First-principles data

PrPd2Al (Pnma)
functional: DFT-r2SCAN
σ_abs/V for a small spherical nanoparticle in water at λ = 400–700 nm: 17 μm²/μm³
σ_abs/V for a small spherical nanoparticle in water at λ = 700–1350 nm: 5.5 μm²/μm³